DFT results

r2SCAN+rVV10 predicts that GaCl3 on the 2×1 reconstructed Si(100) surface terminated by one H per dimer atom (adsorbed without dissociation, 0.85/nm²) (remark: at best metastable, as a reacted form is lower in r2SCAN+rVV10) has an adsorbate charge state from Bader charge analysis (net charge, electron gain negative) of -0.14 e and a vacuum energy level shift on adsorption of 0.66 eV.
ωB97M-V//ωB97X-D3(BJ) predicts that the gas-phase dissociation SeH(OtBu)⁺ → SeH + OtBu⁺ (rearranged) (remark: not checked against measurements; the ion is at best metastable) has a dissociation energy at 0 K of -0.27 eV.
r2SCAN+rVV10 gives the band of the skeletal bend at C bonded to C and two O (mixed with the skeletal bend at Hf bonded to seven O; symmetric C-F stretch of CF bonded to C and two F; the higher in wavenumber of 2 such; one mode per cell) at the reacting site after the step OH* + CF3COOH → O2CCF3* + H2O on OH-covered monoclinic HfO2(-111) (2.3 terminal OH nm⁻², 2.3 bridging OH nm⁻²) (in-plane cell area of 1.3 nm²) (remark: not checked against measurements; the product may have lower forms) an infrared intensity I_⊥ (per cell, field perpendicular to the surface plane) of 16 km/mol.
DFT-r2SCAN predicts that wurtzite-type GaN with zinc substituted on 16.7% and titanium on 16.7% of the cation sites ((0001) film, +2% biaxial strain, one Ga32Zn8Ti8N48 SQS, single-domain) (remark: the same calculation in r2SCAN+rVV10 missed its lab check) has an out-of-plane d33,f of a substrate-clamped film of 4.74 pm/V.